{"compound": "HfCrP", "space_group": "Pnma", "method": "DFT (r2SCAN)", "plasma frequency [eV]": 1.48, "rms Fermi velocity [×10⁵ m/s]": 2.23, "resistivity times mean free path [×10⁻¹⁶ Ω m²]": 53.3, "lowest plasma frequency [eV]": 1.39, "highest plasma frequency [eV]": 1.62, "resistivity times mean free path along best axis [×10⁻¹⁶ Ω m²]": 45.7}